Calculated properties

1. Cu2ZnGa2Se3S2 (Cm): rSCAN (remark: doubtful: it includes the strain energy of another functional's geometry) E_form -0.68 eV/atom
2. Sn2TiO4 (P42/mbc, No. 135): DFT-PBEsol E_form -2.13 eV/atom
3. SnPbCd8Se2Te8 (Cmmm, No. 65): DFT-r2SCAN E_form -0.43 eV/atom
4. RbCa2Cl5 (Immm, No. 71): PET-OMAD-S+D3(BJ) (machine-learned potential) E_form -2.48 eV/atom
5. Pb2CGe (R3m, No. 160): DFT-PBEsol E_form 1.03 eV/atom
6. Zr3Co3Zn2Hg (Amm2, No. 38): MACE-MPA-0 (machine-learned potential) E_form -0.27 eV/atom
7. Cs4Ca2Cl4I3Br (Amm2, No. 38): PET-OMAD-S (machine-learned potential) E_form -2.07 eV/atom
8. V5GaGe2 (I4/mcm, No. 140): DFT-PBEsol E_form -0.40 eV/atom
9. YPSe4 (P-1, No. 2), sheet, 1 monolayer: rVV10 E_form -0.72 eV/atom
10. BaGaAlSe4 (P4/nbm, No. 125): PBEsol+D3 (remark: doubtful: it includes the strain energy of another functional's geometry) E_form -1.17 eV/atom
11. Mg5ZrTa3 (Imm2, No. 44): AM05 (remark: doubtful: it includes the strain energy of another functional's geometry) E_form 0.17 eV/atom
12. Mg4Sc5Rh (P4/mmm, No. 123): DFT-HSE06 (remark: doubtful: it includes the strain energy of another functional's geometry) E_form -0.28 eV/atom
13. Sr4Ca6PdIr3 (P1, No. 1): DFT-HSE06 (remark: doubtful: it includes the strain energy of another functional's geometry) E_form -0.27 eV/atom
14. Sr2ScBiO6 (R-3, No. 148): DFT-r2SCAN E_form -2.70 eV/atom
15. W2Co3Ni3 (R32, No. 155): LAK (remark: doubtful: it includes the strain energy of another functional's geometry) E_form 0.32 eV/atom
16. TiCuNi4 (R3m, No. 160): DFT (LDA) E_form -0.21 eV/atom
17. ZrTi5 (P-62m, No. 189): PET-OMAD-S (machine-learned potential) E_form 0.02 eV/atom
18. Hf7ZrC2N2 (C2, No. 5): DFT-PBEsol E_form -1.04 eV/atom
19. Ca3Zn (Pnma, No. 62): MACE-MPA-0 (machine-learned potential) E_form -0.14 eV/atom
20. Y2FeAl6 (Fm-3m, No. 225): DFT-HSE06 (remark: doubtful) E_form -0.45 eV/atom
21. Mg4Pt5Al (P4/mmm, No. 123): DFT-PBEsol E_form -0.87 eV/atom
22. Sn5SiN8 (Pm): PBEsol+D3(BJ) E_form -0.15 eV/atom
23. CdAl4SbAs2PSe (Pm, No. 6): DFT-r2SCAN E_form -0.57 eV/atom
24. SrCaAuAl (Amm2, No. 38): OFR2 (remark: doubtful: it includes the strain energy of another functional's geometry) E_form -0.48 eV/atom